Computed values

crystal & case & method & remark & result \\
\hline
fluorinated ($\bar{1}$11)-oriented surface of monoclinic-phase HfO$_{2}$ with fluorine at 18.3 atoms per square nanometre & one impact of a neutral 25 eV Br atom, perpendicular impact on a slab at 0 K, lateral offsets of 1.14 Å from F lying 1.0 Å above the uppermost host atom and 1.30 Å from Hf lying 0.5 Å below it, depth positive below that atom & r2SCAN molecular dynamics & one trajectory, not a mean & increase in potential energy at t = 323.3 fs 9.19 eV; increase in potential energy at t = 365.3 fs 7.70 eV \\
clean Si(100)-p(2×2) buckled-dimer surface after addition of 13.5 H atoms per nm² & recoil ejection of H from the surface, 4.337 eV primary knock-on atom H in the topmost position, 1 H–Si bond to the slab, directed along the normal toward vacuum, 1.18 nm² cell, 0 K, one simulation & r2SCAN molecular dynamics & - & increase in potential energy at t = 1.93 fs 0.78 eV; increase in potential energy at t = 4.19 fs 2.09 eV; increase in potential energy at t = 7.17 fs 3.07 eV; increase in potential energy at t = 11.07 fs 3.50 eV; increase in potential energy at t = 17.61 fs 3.77 eV \\
bare Mo(110) & one impact of a neutral 75 eV Ar atom, incident along the normal, on a line that passes 0.87 Å from Mo at the top and 0.84 Å from Mo 2.1 Å below the top, slab at 0 K, depths below the host's highest atom, negative above it & r2SCAN molecular dynamics & one trajectory, not a mean & increase in potential energy at t = 0.7 fs -0.03 eV; increase in potential energy at t = 4.1 fs -0.01 eV; increase in potential energy at t = 7.5 fs 0.18 eV; increase in potential energy at t = 10.9 fs 1.20 eV; increase in potential energy at t = 14.4 fs 8.31 eV; increase in potential energy at t = 18.4 fs 33.67 eV \\